{"compound": "VNbO4", "space_group": "#65", "system": "ferromagnetic (010) sheets with alternating magnetization", "method": "PBE+U", "remark": "doubtful: it includes the strain energy of another functional's geometry", "ΔE with respect to the FM-initialized state [meV per V atom]": 214.3}
{"compound": "Sr3Hf3Al16", "space_group": "C2/m", "system": "-3% biaxial strain in the (001) plane, other dimensions held", "method": "DFT (PBE)", "mean density of states in a window of roughly ±0.4 eV centred on EF [states/eV per atom]": 0.369, "mean in-plane stress σ∥ (positive = tensile) [GPa]": -6.646}
{"compound": "CuFeV2O7", "space_group": "C2", "method": "MACE-MPA-0 (machine-learned potential)", "remark": "without LO-TO splitting", "maximum zone-center phonon frequency (no LO-TO splitting) [1/cm]": 849}
{"compound": "TiSiC2", "space_group": "#186", "system": "shear strain of +2.25% between the [1-100] and [0001] directions", "method": "PET-OMat-S (machine-learned potential)", "strain energy [meV atom⁻¹]": 1.055, "tangential stress [GPa]": 1.244}
{"compound": "YIn2N3", "space_group": "#15", "system": "biaxial ε∥ = -3%, (001) plane", "method": "DFT (PBEsol)", "computed electronic band gap [eV]": 1.18}
{"compound": "strontium titanate", "space_group": "#221", "system": "in the unit cell of SrZrO3", "experiment": "unstrained SrTiO3 (cubic perovskite, Pm-3m): bulk modulus = 177 GPa (298 K)", "method": "DFT-LDA", "bulk modulus K [GPa]": 82}
{"compound": "BiSbS3", "system": "sheet, +1.6% biaxial strain in its plane", "method": "DFT-LDA", "remark": "doubtful", "VBM depth below vacuum [eV]": 6.31}
{"compound": "B2 HfCo", "method": "WC", "remark": "not the ground state; doubtful", "net magnetization [μB per atom]": 0.40}
{"compound": "titanium orthosilicate", "space_group": "#216", "method": "DFT-LDA", "remark": "doubtful", "harmonic mean of the directional hole effective masses [m_0]": 1.551}
{"compound": "SnBi", "space_group": "#119", "system": "biaxial ε∥ = +1.2%, (100) plane", "method": "DFT (PBE)", "mean density of states in a window of roughly ±0.2 eV centred on EF [states/eV per atom]": 0.578, "avg. Fermi velocity vF [10⁵ m/s]": 10.38, "strain energy [meV atom⁻¹]": 1.869, "mean in-plane stress σ∥ (positive = tensile) [GPa]": 0.456}
{"compound": "CsCNO", "space_group": "Pnma", "method": "MACE-MPA-0 (machine-learned potential)", "arithmetic mean of the Voigt and Reuss shear moduli [GPa]": 2.51, "VRH Young's modulus [GPa]": 7.10, "VRH Poisson's ratio": 0.416, "polycrystalline P-wave velocity [km s⁻¹]": 2.460, "polycrystalline shear wave velocity [km s⁻¹]": 0.933, "Debye temperature from elastic constants [K]": 107.5}
{"compound": "Hf3ZrC4", "space_group": "#123", "system": "in the unit cell of Hf3TiC4", "method": "r²SCAN+SOC", "mean density of states in a window of roughly ±0.2 eV centred on EF [states/eV per atom]": 0.114}